Q: What does HSE06-D3(BJ)//r2SCAN+rVV10 give for the reaction O-GaMe2* + OH → O-GaMe(CH2)* + H2O (hydrogen abstraction by a radical; following O-H* + GaMe3 → O-GaMe2* + CH4; the grafted Ga is bonded to one O and one OH of the surface) on α-cristobalite SiO$_{2}$(101) with a single-silanol density of 4.9 nm⁻² (computational cell spanning 1.63 nm^2) (remark: the saddle may be that of another motion)?
A: The calculated thin-slab E$_{g}$ at the TS including surface states is 2.89 eV.

Q: What does HSE06 on r2SCAN geometries give for N on As's site at the B core of the 30° Shockley partial in BAs (space group F-43m) (Burgers vector 1/6⟨112⟩, line along ⟨110⟩, glide plane (111), core structure: glide set, with its core atoms paired along the line, one defect per 13.5 Å of line) (remark: not checked against measurements)?
A: The thermodynamically stable defect charge state at the core, midgap Fermi level is 0.00 e and the equilibrium charge state q in the bulk for E$_{F}$ = E$_{VBM}$ + E$_{g}$/2 is 0.00 e.

Q: What does r2SCAN on HSE06 geometries give for Bi on Si's site in β-Si3N4 (space group P63/m) (charge -2, spin 1/2, about Cs symmetry, nucleus: Si with 4 N at 1.71 to 1.74 Å, 5.66 Å from the atom with the most spin, mean of 2 alike)?
A: The spin-up minus spin-down electron count in the atom's Voronoi cell is 0.001 electrons.

Q: What does transition-state theory on r2SCAN+rVV10 with PBEsol's prefactor give for a single Ti adatom on Ti(0001) at +3% biaxial strain (remark: not checked against measurements)?
A: The surface-diffusion hop rate per path, lowest-barrier direction, 25 °C is 1.4e+08 s⁻¹, the surface-diffusion hop rate per path, lowest-barrier direction, 100 °C is 8.7e+08 s⁻¹, the surface-diffusion hop rate per path, lowest-barrier direction, 250 °C is 7.2e+09 s⁻¹ and the surface-diffusion hop rate per path, lowest-barrier direction, 400 °C is 2.3e+10 s⁻¹.

Q: What does G0W0@ωB97X-D3(BJ)//ωB97X-D3(BJ) give for gaseous Ru(CO)3(PH3) (name: tricarbonyl(phosphine)ruthenium) (remark: not checked against measurements)?
A: The binding energy of occupied level 1 counted down from the HOMO, degenerate levels counted once is 7.6 eV, the binding energy of occupied level 2 counted down from the HOMO, degenerate levels counted once is 7.8 eV, the binding energy of occupied level 3 counted down from the HOMO, degenerate levels counted once is 8.5 eV, the binding energy of occupied level 4 counted down from the HOMO, degenerate levels counted once is 9.5 eV, the binding energy of occupied level 5 counted down from the HOMO, degenerate levels counted once is 11.8 eV and the binding energy of occupied level 6 counted down from the HOMO, degenerate levels counted once is 14.0 eV.

Q: What does r2SCAN+rVV10 give for the reaction Hf(tfac)4* → Hf vacancy + Hf(tfac)4(g) (tfac = trifluoroacetylacetonate) at a top Hf atom (originally bonded to 4 O and 3 Cl) on chlorinated (-111) facet of m-HfO$_{2}$ carrying 9.2 Cl per square nanometre (in-plane supercell area: 1.31 nm2) (remark: not checked against measurements; crowded by its periodic images; includes the strain of a crowded layer; may include a rearrangement of the surface)?
A: The E$_{des}$(etch product) is 1.66 eV.

Q: What does LAK on r2SCAN geometries give for cubic ZnS (F-43m) with I at 6.25% of the S positions and a dopant density of 1.6 × 10²¹ /cm³ (non-SOC calculation, ordered array of neutral impurities, host at its undoped r2SCAN lattice constants) (remark: not checked against measurements)?
A: The conduction band edge shift ΔE$_{c}$ on doping (lowest split level) is -0.136 eV, the spectral weight of the lowest CBM-derived level is 69 %, the dopant-induced shift of the second-lowest CBM sublevel is 0.506 eV and the spectral weight of the second-lowest sublevel of the split CBM is 30 %.

Q: What does RPBE give for substitutional Ti on the Si sublattice at the Σ5 (310)/[001] STGB in fluorite CoSi$_{2}$ (one segregated atom for every 0.89 nm² of boundary) (remark: not checked against measurements; the host has moments that may be an artifact; the fracture surfaces are metastable)?
A: The solute-induced change in the work of separation per solute atom in the Rice-Wang model, solute staying where cleavage leaves it (negative = embrittling) is 0.51 eV.

Task: estimate the r2SCAN meta-GGA result for Ni on Ta's site in ferroelectric LiTaO3 (space group R3c).
Answer: Bader charge on Ni for defect charge state q = +3 1.56 e, Bader charge on Ni for defect charge state q = +2 1.57 e, Bader charge on Ni for defect charge state q = +1 1.58 e, Bader charge on Ni for defect charge state q = -1 1.61 e, Bader charge on Ni for defect charge state q = -2 1.51 e and Bader charge on Ni for defect charge state q = -3 1.34 e

Q: What does optB86b-vdW give for a bilayer of BiTeCl (Te-Bi-Cl from the bottom) in AbC BcA stacking (stacking order: bottom → top, anions: uppercase) (remark: not checked against measurements)?
A: The calculated bandgap is 0.98 eV.

Task: estimate the r2SCAN meta-GGA result for a tungsten dopant on a gallium site in GaAs (gallium arsenide) (electrically neutral, paramagnetic with 1 unpaired e⁻).
Answer: tungsten–arsenic distance for the 4 closest arsenic neighbors 2.44 Å

Task: estimate the r2SCAN on HSE06 geometries result for a niobium dopant on an aluminum site in sapphire (aluminum oxide) (charge 0, spin 1, about C3 symmetry, nucleus: Nb with 6 O at 2.04 to 2.13 Å, part of the defect and with the most spin) (remark: transition-metal guests' couplings missed their lab check; much of the isotropic part may be the PAW potential's error; the PAW potential put a test molecule's isotropic part far off; the orbital term is left out, and may be large; in a test radical the isotropic part was over 25% off the all-electron value).
Answer: ⁹³Nb Fermi contact hyperfine coupling a$_{iso}$ -269 MHz

Task: estimate the r2SCAN with HSE06 band edges result for a platinum interstitial in B-niobium(V) oxide (space group C2/c) (chemical potentials referenced to the elemental phases) (remark: a lower state may be missing; an unsure finite-size correction; not checked against measurements).
Answer: formation energy for E$_{F}$ in the middle of the band gap 0.58 eV and stable charge state q at midgap E$_{F}$ 4 e

Q: What does DFT (PBEsol) give for the open ledge with line direction [11-2] on the (111)-oriented surface of NiSi$_{2}$ (nickel disilicide) (CaF2-type, no reconstruction, terrace ending in a complete Si-Ni-Si sandwich, step one layer high, (375) vicinal, terrace width 9.5 Å, next-lowest-energy PBEsol edge termination at intermediate chemical potentials, lowest coordination 5 (Si), stoichiometric, mean over Si with CN 7 (cutoff 2.80 Å))?
A: The outward displacement from the bulk position normal to the vicinal surface is -0.01 Å and the mean signed deviation of bond lengths from their bulk values is -0.8 %.

Q: What does r2SCAN+rVV10 give for a regular Si-N bond near the interface of Si$_{3}$N$_{4}$ on Si(001) (1.8 Å into the amorphous Si3N4 from interface 1, total charge 0, reaction: among the atoms of Si-N + H2O, a step that breaks Si-N and O-H and forms Si-O and N-H) (remark: one path at one site in one model; a more direct path may be much lower; not checked against measurements)?
A: The E$_{a}$,fwd is 1.29 eV and the E$_{a}$,rev is 1.46 eV.

Q: What does LAK on r2SCAN geometries give for an O atom (bonded to 3 Ga at 1.82 to 2.09 Å) (the lower in coupling of 2 such) in amorphous form of Ga$_{2}$O$_{3}$ (pristine, quenched model 6) (remark: such values missed their lab check; a learned potential made the glass)?
A: The ¹⁷O quadrupolar coupling constant C_Q is 4.10 MHz.

Q: What does optB88-vdW on rev-vdW-DF2 geometries give for an ordered monolayer of the sulfonic acid C6H6O3S (R-SO3H → RSO3* + H*, R = phenyl, H* on a surface anion) on bare (10-10) surface of AlN (remark: not checked against measurements; a small difference, which magnifies errors)?
A: The reaction energy per additional molecule as coverage goes from 2.59 to 3.24 nm⁻² (negative if favourable) is -5.6 eV and the reaction energy per additional molecule as coverage goes from 3.24 to 4.32 nm⁻² (negative if favourable) is -3.3 eV.

Task: estimate the harmonic transition-state theory on r2SCAN+rVV10//rev-vdW-DF2 result for CH$_{3}$OH* → CH$_{3}$* + OH* on molybdenum(110) with a preadsorbed acac layer of 2.3 acac per nm² (1.75 nm² cell, acac: acetylacetonate) (remark: the same calculation in rev-vdW-DF2 missed its lab check on clean surfaces' barriers; the layer has a lower arrangement that the search missed; the barrier may be too low, as DFT didn't follow the whole path).
Answer: base-10 logarithm of the forward reaction rate constant in s⁻¹ at 200 °C 3.3, base-10 logarithm of the forward reaction rate constant in s⁻¹ at 300 °C 5.3, base-10 logarithm of the forward reaction rate constant in s⁻¹ at 400 °C 6.6 and base-10 logarithm of the reaction probability per incident gas molecule at 300 °C, if not blocked by the layer -2.6

Task: estimate the r2SCAN + defect scattering theory result for O at a vacancy of Ni near Ni on Al's site in intermetallic Ni$_{5}$Al$_{3}$ (space group Cmmm) (replacing one 4j Al atom, with the a axis shorter than b) (remark: not checked against measurements; probably only metastable against splitting into two defects).
Answer: isotropic average of the dilute-limit defect resistivity per at.% 41.4 μΩ cm per at.%, dρ_0,a/dc (c → 0) 31.5 μΩ cm per at.%, dρ_0,b/dc (c → 0) 61.5 μΩ cm per at.% and Δρ$_{0}$,c per at.% in the dilute limit 31.1 μΩ cm per at.%

Q: What does HSE06 on r2SCAN geometries give for a Ga atom (bonded to 4 O; to 5 O without the defect; 1.65 Å from the defect) at an O vacancy (charge 0; the missing O was bonded to 3 Ga; nearest metals Ga at 1.6 Å, Ga at 1.7 Å, Ga at 2.1 Å, Zn at 2.8 Å and Ga at 3.0 Å) in amorphous Ga-Zn mixed oxide with a molar Ga-to-Zn ratio of 5:1 (remark: such values missed their lab check; a learned potential made the glass)?
A: The gallium-71 quadrupolar coupling C_Q is 23.4 MHz.

Task: estimate the rev-vdW-DF2 result for the transition state for diffusion of F into the Rh(100) surface (the most weakly bound atom of an adsorbed layer of 10.4 F atoms/nm² (6 per cell), with the others left on the surface, between its most stable site on the surface and that up to 2.15 Å deep) (remark: the saddle leads to a state with another adatom moved).
Answer: Δr$_{max}$ of the host atoms (due to all F in the cell) 1.13 Å and substrate distortion energy E$_{dist}$ per cell from all fluorine atoms combined 3.55 eV

Task: estimate the LAK ΔSCF on r2SCAN geometries result for a Ga atom (neighbours O at 1.83, 1.85 and 1.86 Å; H at 1.64 Å; nearest metal In at 3.17 Å; 1.64 Å from the defect) at an O vacancy holding one H (charge -1; as H on metal; the missing O was bonded to 1 In and 2 Ga; nearest metals Ga at 1.7 Å, In at 2.0 Å, Ga at 3.0 Å, Ga at 3.5 Å and Ga at 3.5 Å) in amorphous In-Ga mixed oxide with a molar In-to-Ga ratio of 1:1 (remark: not checked against measurements; a learned potential made the glass; it may ionize in a larger cell; metals trap two of the electrons, and in HSE06 such forms are almost never as stable as charge +1; includes a lasting rearrangement of the glass; without the cell's charged background, about 0.2 eV higher per unit of positive charge).
Answer: ΔBE(Ga 2p) relative to the Ga mean in the defect-free film 0.64 eV

Task: estimate the binary-encounter-Bethe (BEB) theory on G0W0 levels//ωB97X-D3(BJ) result for gaseous Hf(OMe)4 (name: tetramethoxohafnium) (remark: not checked against measurements).
Answer: total cross section for ionization by electron impact at 10 eV 0.00260 Å², total cross section for ionization by electron impact at 12 eV 1.03 Å², total cross section for ionization by electron impact at 15 eV 3.08 Å², total cross section for ionization by electron impact at 20 eV 8.24 Å², total cross section for ionization by electron impact at 30 eV 15.7 Å² and total cross section for ionization by electron impact at 50 eV 22.3 Å²

Task: estimate the PBEsol ΔSCF on r2SCAN+rVV10 geometries result for a C atom (bonded to H, 2 C and Co, and to Ni of the surface) of intact adsorbed CoCp2 on bare NiSi(010), in the setting Pnma, whose b is the shortest axis (coverage 0.89 per nm²) (remark: its lab check passed, but had no case like this; the thin slab distorts; the surface is metastable, as it has a lower form; partly dissociated, with a bond stretched by over 18%; a bond of the surface opens).
Answer: C 1s core-level binding energy relative to E$_{F}$ (calibrated against one experimental peak) 284.75 eV

Q: What does ωB97X-D3(BJ) give for gaseous Nb(OOH)Br4?
A: The electric dipole moment is 2.48 D.

Task: estimate the r2SCAN ΔSCF on r2SCAN+rVV10 geometries result for a C atom (in C9H24HfN3; bonded to 3 H and N; one of 3 alike) of the adsorbed product of the step Si-H* + Hf(NEtMe)4 → Si-Hf(NEtMe)3* + HNEtMe on Si$_{0.5}$Ge$_{0.5}$(100)-(2×1) slab whose dimer atoms each carry one H (surface concentration Γ = 0.82 nm⁻²) (remark: not checked against measurements; one random arrangement of the alloy; the product may have lower forms).
Answer: C 1s core-level shift (CLS) vs. C bonded to 3 H and N in gas-phase TEMAH, averaged over 4 such atoms -0.49 eV, initial-state contribution to the C 1s core-level binding-energy shift relative to C bonded to 3 H and N in gaseous Hf(NEtMe)4, averaged over 4 such atoms 1.01 eV and C 1s core-level shift, final-state (screening) term, referenced to the average over 4 C bound to 3 H and N in gaseous TEMAH -1.50 eV

Q: What does PBEsol on r2SCAN geometries give for a primary knock-on carbon atom in SiC (silicon carbide) (space group P6$_{3}$mc) (4H stacking, 192-atom box at 0 K, single recoil event with 97.2 eV transferred to an atom bound to 4 silicon atoms on one of the crystallographically distinct sites, knock-on direction tilted about 3° from [0001] and 68° from aiming at a bonded neighbour, with the Si atom 3.1 Å ahead lying 0.2 Å off the recoil line) (remark: not checked against measurements)?
A: The stored defect energy after relaxation is 16.22 eV.

Q: What does ωB97X-D3(BJ) give for the pre-reaction complex of the gas-phase ligand exchange HfH$_{3}$Cl + AlH$_{3}$ → HfH$_{4}$ + AlH$_{2}$Cl (S = 0)?
A: The molar entropy at 298 K and 1 bar referenced to the isolated reactants is -146.2 J/(mol K), the additional inter-reactant Hf–Al bond distance is 2.64 Å, the Hf-Al MBO (additional reactant–reactant bond) is 0.54, the additional inter-reactant Hf–H bond distance is 2.11 Å, the Hf-H MBO (additional reactant–reactant bond) is 0.34 and the additional inter-reactant H–Al bond distance is 1.67 Å.

Q: What does HSE06 hybrid DFT give for one added water molecule (whole or as two hydroxyls) in amorphous In-Ga oxide (In:Ga = 1:5) (mean over sites beside voids, Fermi level at the conduction band minimum, against water vapour) (remark: a learned potential made the glass; not checked against measurements, and a related check on crystals missed; without dispersion)?
A: The E$_{f}$ at q = 0, two OH groups is -0.69 eV and the ΔH$_{f}$, charge 0, as an intact molecule is -0.31 eV.

Q: What does ωB97M-V/SMD//B3LYP-D4 give for the Si–H hydrolysis step for Si(SiH$_{3}$)(OH)$_{2}$-H in water, facilitated by NH$_{3}$ (silicon cluster model) (1 M etchant, 3 more waters treated explicitly, associative channel, distinct from the lowest-lying path found) (remark: this method missed its lab check)?
A: The overall free-energy barrier ΔG‡ (25 °C, largest climb from the reactants or any earlier minimum) is 71.1 kJ/mol.

Q: What does r2SCAN meta-GGA give for an O atom (bonded to 3 In and 1 Zn; 3.56 Å from the defect) at interstitial H (charge +1; as a hydroxyl; nearest metals Ga at 2.7 Å, In at 2.7 Å, In at 2.8 Å, In at 2.9 Å and In at 3.0 Å) in amorphous multicomponent oxide with In, Ga and Zn cations in a mole ratio of 4:1:1 (remark: not checked against measurements; a learned potential made the glass; includes a lasting rearrangement of the glass; without the cell's charged background, about 0.2 eV higher per unit of positive charge; with the core hole its sign may differ)?
A: The initial-state contribution to the O 1s binding energy shift from the average over O atoms in the defect-free film is 0.72 eV and the O 1s binding energy shift in the initial-state approximation, relative to the same atom without the defect is 0.31 eV.

Task: estimate the r2SCAN ΔSCF result for an In atom (neighbours O at 2.03, 2.07, 2.15, 2.21 and 2.33 Å; nearest metal In at 3.10 Å; 2.47 Å from the defect) at an O vacancy (charge +2; the missing O was bonded to 3 In; nearest metals In at 1.9 Å, In at 2.2 Å, In at 2.5 Å, In at 3.0 Å and In at 3.2 Å) in amorphous In-Zn mixed oxide with a molar In-to-Zn ratio of 2:1 (remark: not checked against measurements; a learned potential made the glass; without the cell's charged background, about 0.2 eV higher per unit of positive charge).
Answer: ΔBE(In 3d) relative to the In mean in the defect-free film 0.26 eV